Simulation summary

formula	space group	theory	mean atomic volume [Å³ per atom]
W2ReC3	R32	DFT-r2SCAN	10.2